{"formula": "EuAgSb", "sg": "#194", "case": "151Eu Mössbauer spectrum", "xc": "r2SCAN+rVV10", "europium isomer shift referenced to EuF3 [mm/s]": -11.3, "electric quadrupole interaction parameter eQV_zz for europium [mm/s]": 0.96, "principal component of the electric field gradient at the europium site [×10²¹ V/m²]": 0.76, "europium electric field gradient (EFG) asymmetry parameter": 0.00}